zinc-blende CdTe, Ge substitutional on Cd (Ge_Cd) by r²SCAN+rVV10 with HSE06 band edges -> zero-phonon line (ZPL) for electron capture at q = +1 0.82 eV, E_rel (e⁻ capture at q = +1) 0.24 eV, ⟨ħω⟩ (e⁻ capture, initial q = +1) 16 meV, HR factor S, lower limit (e⁻ capture, charge state +1) 15.5, classical electron capture barrier for charge state +1 0.35 eV, PL band width W(300 K) for electron capture by the +1 state 0.27 eV
ceria (CeO2) [Fm-3m], K interstitial (K_i) by HSE06 (remark: a lower state may be missing; this method missed its lab check on levels) -> zero-phonon energy for hole capture at a centre of charge 0 2.94 eV, E_rel (h⁺ capture at q = 0) 0.81 eV, average phonon energy for hole capture in charge state 0 63 meV, Huang–Rhys factor (lower bound) for hole capture in the 0 charge state 12.9, classical barrier ΔE_b for non-radiative hole capture in the 0 charge state 1.40 eV, E_em (radiative h⁺ capture, initial charge 0) 2.13 eV
Si2CN4 [Aea2], B interstitial (B_i) by r²SCAN with HSE06 band edges (remark: a lower state may be missing; a charge may not be stable) -> zero-phonon energy for hole capture at a centre of charge 0 3.25 eV, E_rel (h⁺ capture at q = 0) 2.11 eV, full width at half maximum of the emission band at 300 K for hole capture at charge 0 1.02 eV
hafnium zirconium oxide (HfZrO4) [Cmmm], Pd substitutional on Zr (Pd_Zr) by HSE06 (remark: a charge may not be stable) -> zero-phonon line (ZPL) for electron capture at q = -1 2.90 eV, E_rel (e⁻ capture at q = -1) 1.35 eV, ⟨ħω⟩ (e⁻ capture, initial q = -1) 74 meV, HR factor S, lower limit (e⁻ capture, charge state -1) 18.3, classical electron capture barrier for charge state -1 0.44 eV, free-to-bound emission peak (radiative electron capture, initial q = -1) 1.54 eV
anatase TiO2 [I41/amd], Gd on Ti's site by r²SCAN with HSE06 band edges (remark: this method missed its lab check on levels) -> zero-phonon line (ZPL) for electron capture at q = 0 2.75 eV, E_rel (e⁻ capture at q = 0) 1.30 eV, ⟨ħω⟩ (e⁻ capture, initial q = 0) 55 meV, HR factor S, lower limit (e⁻ capture, charge state 0) 23.5, classical electron capture barrier for charge state 0 0.40 eV, PL band width W(300 K) for electron capture by the 0 state 0.71 eV
Al2SbAs [P-4m2], Sn substitutional on Sb (Sn_Sb), alloy with ordered site occupancies by DD-RSH-CAM (remark: this method missed its lab check on levels) -> zero-phonon line (ZPL) for electron capture at q = 0 0.83 eV, E_rel (e⁻ capture at q = 0) 0.26 eV, ⟨ħω⟩ (e⁻ capture, initial q = 0) 35 meV, HR factor S, lower limit (e⁻ capture, charge state 0) 7.4, classical electron capture barrier for charge state 0 0.32 eV, free-to-bound emission peak (radiative electron capture, initial q = 0) 0.57 eV
2H-MoTe2 [P63/mmc], Ce on Mo's site by DD-RSH-CAM (remark: not checked against measurements) -> zero-phonon energy for hole capture at a centre of charge -2 0.59 eV, E_rel (h⁺ capture at q = -2) 0.08 eV, E_em (radiative h⁺ capture, initial charge -2) 0.50 eV, full width at half maximum of the emission band at 300 K for hole capture at charge -2 0.15 eV
hexagonal MoSi2, P interstitial (P_i) by r²SCAN with HSE06 band edges (remark: an unsure finite-size correction; a lower state may be missing; this method missed its lab check on levels) -> zero-phonon line (ZPL) for electron capture at q = +3 0.31 eV, E_rel (e⁻ capture at q = +3) 0.12 eV, classical electron capture barrier for charge state +3 0.08 eV
scandium aluminum nitride (ScAl7N8) [Cm], Pt interstitial (Pt_i), alloy with ordered site occupancies by HSE06 (remark: a lower state may be missing; not converged with the cell's size; this method missed its lab check on levels) -> zero-phonon line (ZPL) for electron capture at q = +1 3.97 eV, E_rel (e⁻ capture at q = +1) 0.92 eV, ⟨ħω⟩ (e⁻ capture, initial q = +1) 69 meV, classical electron capture barrier for charge state +1 2.53 eV, free-to-bound emission peak (radiative electron capture, initial q = +1) 3.05 eV, PL band width W(300 K) for electron capture by the +1 state 0.63 eV
gallium aluminum arsenide (Ga7AlAs8) [F-43m], Ti substitutional on Ga (Ti_Ga), ordered alloy, 24g Wyckoff site, 4-fold As coordination, average bond length 2.46 Å by DD-RSH-CAM (remark: this method missed its lab check on levels) -> zero-phonon energy for hole capture at a centre of charge -1 1.24 eV, E_rel (h⁺ capture at q = -1) 0.11 eV, average phonon energy for hole capture in charge state -1 29 meV, Huang–Rhys factor (lower bound) for hole capture in the -1 charge state 3.7, classical barrier ΔE_b for non-radiative hole capture in the -1 charge state 3.04 eV, E_em (radiative h⁺ capture, initial charge -1) 1.14 eV
ordered inverse spinel Zn2SnO4 [P4122], Ti interstitial (Ti_i) by HSE06 (remark: a lower state may be missing; the guest may have taken a host atom's site; this method missed its lab check on levels) -> zero-phonon energy for hole capture at a centre of charge +3 2.26 eV, E_rel (h⁺ capture at q = +3) 1.02 eV, average phonon energy for hole capture in charge state +3 69 meV, Huang–Rhys factor (lower bound) for hole capture in the +3 charge state 14.8, classical barrier ΔE_b for non-radiative hole capture in the +3 charge state 0.37 eV, E_em (radiative h⁺ capture, initial charge +3) 1.24 eV
indium aluminum nitride (InAl7N8) [Cm], Pt interstitial (Pt_i), alloy with ordered site occupancies by r²SCAN with HSE06 band edges (remark: a lower state may be missing) -> zero-phonon line (ZPL) for electron capture at q = +1 3.03 eV, E_rel (e⁻ capture at q = +1) 1.01 eV, ⟨ħω⟩ (e⁻ capture, initial q = +1) 57 meV, classical electron capture barrier for charge state +1 1.01 eV, PL band width W(300 K) for electron capture by the +1 state 0.63 eV
antimonselite (Sb2Se3), Cr interstitial (Cr_i) by r²SCAN+rVV10 with HSE06 band edges (remark: a lower state may be missing) -> zero-phonon energy for hole capture at a centre of charge +2 0.85 eV, E_rel (h⁺ capture at q = +2) 0.42 eV, average phonon energy for hole capture in charge state +2 15 meV, Huang–Rhys factor (lower bound) for hole capture in the +2 charge state 27.6, classical barrier ΔE_b for non-radiative hole capture in the +2 charge state 0.11 eV, full width at half maximum of the emission band at 300 K for hole capture at charge +2 0.35 eV
zinc-blende GaP, Pd substitutional on Ga (Pd_Ga) by r²SCAN with HSE06 band edges -> zero-phonon line (ZPL) for electron capture at q = 0 1.48 eV, E_rel (e⁻ capture at q = 0) 0.12 eV, ⟨ħω⟩ (e⁻ capture, initial q = 0) 33 meV, HR factor S, lower limit (e⁻ capture, charge state 0) 3.5, classical electron capture barrier for charge state 0 3.99 eV, PL band width W(300 K) for electron capture by the 0 state 0.19 eV
cubic La2O3, Ti interstitial (Ti_i) by r²SCAN with HSE06 band edges (remark: a lower state may be missing; an unsure finite-size correction) -> zero-phonon energy for hole capture at a centre of charge +3 3.04 eV, E_rel (h⁺ capture at q = +3) 1.06 eV, average phonon energy for hole capture in charge state +3 63 meV, Huang–Rhys factor (lower bound) for hole capture in the +3 charge state 16.8, classical barrier ΔE_b for non-radiative hole capture in the +3 charge state 0.92 eV, full width at half maximum of the emission band at 300 K for hole capture at charge +3 0.67 eV
magnesium zinc selenide (MgZnSe2) [P-4m2], Hf substitutional on Mg (Hf_Mg), alloy with ordered site occupancies by HSE06 -> zero-phonon energy for hole capture at a centre of charge +1 1.94 eV, E_rel (h⁺ capture at q = +1) 0.36 eV, average phonon energy for hole capture in charge state +1 26 meV, Huang–Rhys factor (lower bound) for hole capture in the +1 charge state 13.7, classical barrier ΔE_b for non-radiative hole capture in the +1 charge state 1.73 eV, E_em (radiative h⁺ capture, initial charge +1) 1.58 eV
Mg3CdTe4 [P-43m], interstitial Ta, an ordered alloy by r²SCAN+rVV10 with HSE06 band edges (remark: a lower state may be missing) -> zero-phonon energy for hole capture at a centre of charge +1 1.80 eV, E_rel (h⁺ capture at q = +1) 0.41 eV, average phonon energy for hole capture in charge state +1 17 meV, Huang–Rhys factor (lower bound) for hole capture in the +1 charge state 24.0, classical barrier ΔE_b for non-radiative hole capture in the +1 charge state 1.20 eV, full width at half maximum of the emission band at 300 K for hole capture at charge +1 0.35 eV
magnesium zinc selenide (MgZn7Se8) [F-43m], P substitutional on Mg (P_Mg), alloy with ordered site occupancies by HSE06 -> zero-phonon energy for hole capture at a centre of charge 0 1.69 eV, E_rel (h⁺ capture at q = 0) 0.88 eV, average phonon energy for hole capture in charge state 0 11 meV, Huang–Rhys factor (lower bound) for hole capture in the 0 charge state 82.2, classical barrier ΔE_b for non-radiative hole capture in the 0 charge state 0.19 eV, E_em (radiative h⁺ capture, initial charge 0) 0.81 eV
zircon-type ZrSiO4, Mn substitutional on Si (Mn_Si) by r²SCAN with HSE06 band edges (remark: this method missed its lab check on levels) -> zero-phonon energy for hole capture at a centre of charge -1 3.34 eV, E_rel (h⁺ capture at q = -1) 1.28 eV, average phonon energy for hole capture in charge state -1 79 meV, Huang–Rhys factor (lower bound) for hole capture in the -1 charge state 16.2, classical barrier ΔE_b for non-radiative hole capture in the -1 charge state 0.84 eV, full width at half maximum of the emission band at 300 K for hole capture at charge -1 0.78 eV
bixbyite In2O3 [Ia-3], interstitial Cu by DD-RSH-CAM (remark: a lower state may be missing; this method missed its lab check on levels) -> zero-phonon line (ZPL) for electron capture at q = +3 2.99 eV, E_rel (e⁻ capture at q = +3) 1.29 eV, ⟨ħω⟩ (e⁻ capture, initial q = +3) 45 meV, HR factor S, lower limit (e⁻ capture, charge state +3) 28.7, classical electron capture barrier for charge state +3 0.57 eV, free-to-bound emission peak (radiative electron capture, initial q = +3) 1.71 eV
Ge4Se3S [P-1], Ir substitutional on Ge (Ir_Ge), ordered alloy, Wyckoff 2i, site coordination 1 S + 2 Se, d_avg = 2.53 Å by r²SCAN+rVV10 with HSE06 band edges (remark: a charge may not be stable) -> zero-phonon line (ZPL) for electron capture at q = 0 0.73 eV, E_rel (e⁻ capture at q = 0) 0.29 eV, ⟨ħω⟩ (e⁻ capture, initial q = 0) 18 meV, HR factor S, lower limit (e⁻ capture, charge state 0) 16.0, classical electron capture barrier for charge state 0 0.17 eV, PL band width W(300 K) for electron capture by the 0 state 0.29 eV
α-Ge, substitutional Ta dopant (Ta_Ge) by HSE06 (remark: an unsure finite-size correction; this method missed its lab check on levels) -> zero-phonon line (ZPL) for electron capture at q = 0 0.41 eV
In4AsP3 [P-43m], interstitial Pt, an ordered alloy by HSE06 (remark: a lower state may be missing; this method missed its lab check on levels) -> zero-phonon line (ZPL) for electron capture at q = +1 0.80 eV, E_rel (e⁻ capture at q = +1) 0.24 eV, ⟨ħω⟩ (e⁻ capture, initial q = +1) 25 meV, HR factor S, lower limit (e⁻ capture, charge state +1) 9.8, classical electron capture barrier for charge state +1 0.32 eV, free-to-bound emission peak (radiative electron capture, initial q = +1) 0.56 eV
Ta3N5 [Cmcm], Ir on Ta's site, on the 8f site with 6 N neighbours at a mean 2.09 Å by r²SCAN with HSE06 band edges (remark: a charge may not be stable) -> zero-phonon line (ZPL) for electron capture at q = 0 1.26 eV, E_rel (e⁻ capture at q = 0) 0.55 eV, ⟨ħω⟩ (e⁻ capture, initial q = 0) 67 meV, HR factor S, lower limit (e⁻ capture, charge state 0) 8.2, classical electron capture barrier for charge state 0 0.23 eV, PL band width W(300 K) for electron capture by the 0 state 0.49 eV